Within r²SCAN+rVV10, WCu3As4 (space group P-3m1, trigonal) (spin-restricted) is found to have a formation energy per atom of 0.18 eV/atom.

Within DFT-r2SCAN, Sc5MgSi (space group C2/m, monoclinic) is found to have a formation energy per atom of -0.27 eV/atom.